{"compound": "Ba2In6Sn", "space_group": "P-3m1", "system": "(10-10) surface, 11.7 Å film", "method": "PBEsol", "workfunction [eV]": 3.06}
{"compound": "MgAg₂Cu", "system": "slab cut parallel to the (100) plane, t_film ≈ 10 Å, surface ∥ parent {110}_tet", "method": "vdW-DF", "density of electronic states g(E) within roughly 0.2 eV on either side of the Fermi level [states/eV per atom]": 0.337}
{"compound": "TaPt₂S₃Se₃", "space_group": "No. 156", "system": "Oᵢ×, 36-atom supercell, elemental reference states", "method": "r2SCAN", "remark": "doubtful: it includes the strain energy of another functional's geometry", "defect formation enthalpy ΔHf [eV]": -0.78}
{"compound": "GaAl₄As₅", "space_group": "No. 119", "system": "(100) surface plane, 8.0 Å thick film", "method": "PET-OMAD-S (machine-learned potential)", "γ_surf [J/m²]": 0.75}
{"compound": "SrCu₂GeS₄", "space_group": "No. 154", "system": "v_S× (site 2 of 2), 24-atom supercell, elemental reference states", "method": "SevenNet-l3i5 (machine-learned potential)", "defect formation enthalpy ΔHf [eV]": 1.77}
{"compound": "Ta₄VGe₃", "space_group": "No. 15", "system": "Va_Ge× (next to 2 Ge and 8 Ta), supercell of 32 atoms", "method": "HSE12", "density of electronic states g(E) within roughly 0.4 eV on either side of the Fermi level [states/eV per atom]": 0.353}
{"compound": "Cs₂PdSb₂", "space_group": "No. 15", "system": "Au_Pd, 1/6 substitution", "method": "r2SCAN", "total magnetization of the cell [μ_B]": 1, "largest single-site spin moment (m_max) [μ_B]": 0.072}
{"compound": "SiGe₄C₃", "space_group": "No. 121", "method": "r2SCAN", "GH [GPa]": 117.4, "Hill Young's modulus EH [GPa]": 277.4, "elastic stiffness constant C11 [GPa]": 262.4, "elastic stiffness constant C12 [GPa]": 85.00, "elastic stiffness constant C13 [GPa]": 88.36, "elastic stiffness constant C33 [GPa]": 256.5}